Calculated properties

Formula, Symmetry, Theory, Result
orthorhombic boron nitride, Fmm2, r2SCAN+rVV10, effective density of valence states at 300 K 5.3e+19 per cm³
TlNiCoCl6, P312, r2SCAN+U+rVV10, effective density of valence states at 300 K 3.1e+19 per cm³; distance to the next valence band of its spin 0.47 eV; distance to the valence top of the other spin 0.16 eV
monoclinic Ca2ScNpN4, P2/m, r2SCAN, effective density of valence states at 300 K 9e+19 per cm³; distance to the next valence band of its spin 0.73 eV; distance to the valence top of the other spin 1.21 eV
monoclinic Li2VO2F2, Cm, r2SCAN+U, effective density of valence states at 300 K 3.5e+20 per cm³; distance to the next valence band of its spin 0.23 eV; distance to the valence top of the other spin 2.26 eV